First-principles data

1. vanadium tungsten silicide VW<sub>2</sub>Si<sub>6</sub> (C222, orthorhombic), (001)-oriented surface, slab thickness = 19.3 Å: optB88-vdW N(E) within ~0.2 eV of E<sub>F</sub> 0.406 states/eV per atom
2. Y<sub>5</sub>PtZn<sub>4</sub> intermetallic (P4/mmm, tetragonal), (101)-oriented surface, slab thickness = 6.9 Å: DFT (r2SCAN) N(E) within ~0.2 eV of E<sub>F</sub> 0.993 states/eV per atom
3. Mn3IrSi (P213), (110) surface, 8.8 Å film: DFT (r2SCAN) N(E) within ~0.2 eV of E<sub>F</sub> 0.504 states/eV per atom, spin polarization P close to the Fermi level -15.25 %, largest local magnetic moment (spin contribution) 4.197 μB
4. Nb<sub>6</sub>Mo<sub>5</sub>Al intermetallic (Immm, orthorhombic), (001)-oriented surface, slab thickness = 13.6 Å: hybrid DFT (HSE06) N(E) within ~0.2 eV of E<sub>F</sub> 0.594 states/eV per atom
5. Hf<sub>5</sub>Ru<sub>4</sub>Co intermetallic (P4/mmm, tetragonal), (110)-oriented surface, slab thickness = 4.5 Å: DFT (r2SCAN) N(E) within ~0.2 eV of E<sub>F</sub> 0.601 states/eV per atom
6. IrRh<sub>4</sub>Al<sub>5</sub> intermetallic (P4/mmm, tetragonal), (101)-oriented surface, slab thickness = 11.7 Å: TASK N(E) within ~0.2 eV of E<sub>F</sub> 0.369 states/eV per atom
7. Mg<sub>4</sub>Pt<sub>2</sub>Ga<sub>3</sub> intermetallic (C2/m, monoclinic), (001)-oriented surface, slab thickness = 10.9 Å: DFT (LDA) (remark: doubtful) N(E) within ~0.2 eV of E<sub>F</sub> 0.400 states/eV per atom
8. (100) LaPdGe<sub>2</sub>Si surface (I4mm, tetragonal), slab thickness = 6.7 Å: HSE12s N(E) within ~0.2 eV of E<sub>F</sub> 0.504 states/eV per atom
9. cobalt boride CoB (I4<sub>1</sub>/amd, tetragonal), (110)-oriented surface, slab thickness = 5.2 Å: hybrid DFT (HSE06) N(E) within ~0.2 eV of E<sub>F</sub> 0.322 states/eV per atom
10. (0001) Ni3Sn-type La<sub>3</sub>Al surface, slab thickness = 10.7 Å: r2SCAN+SOC N(E) within ~0.2 eV of E<sub>F</sub> 1.025 states/eV per atom
11. SrAu5Zn (I-4m2), (100) surface, 3.6 Å film: DFT-PBEsol N(E) within ~0.2 eV of E<sub>F</sub> 0.358 states/eV per atom
12. NbW intermetallic (Cmmm, orthorhombic), (010)-oriented surface, slab thickness = 9.1 Å: LDA+SOC N(E) within ~0.2 eV of E<sub>F</sub> 0.881 states/eV per atom
13. V<sub>2</sub>Ru intermetallic (Cmcm, orthorhombic): DFT (LDA) N(E) within ~0.2 eV of E<sub>F</sub> 0.728 states/eV per atom
14. Mn2Pd6Ag (C2/m), (100) surface, 8.2 Å film: DFT (r2SCAN) (remark: not the ground state) N(E) within ~0.2 eV of E<sub>F</sub> 0.611 states/eV per atom, spin polarization P close to the Fermi level -20.75 %, largest local magnetic moment (spin contribution) 4.398 μB
15. silver arsenide Ag<sub>8</sub>As (I4/mmm, tetragonal), (100)-oriented surface, slab thickness = 13.0 Å: DFT (LDA) N(E) within ~0.2 eV of E<sub>F</sub> 0.359 states/eV per atom
16. TiRu<sub>6</sub>Al<sub>5</sub> intermetallic (Cmmm, orthorhombic), (010)-oriented surface, slab thickness = 19.0 Å: r2SCAN+SOC N(E) within ~0.2 eV of E<sub>F</sub> 0.761 states/eV per atom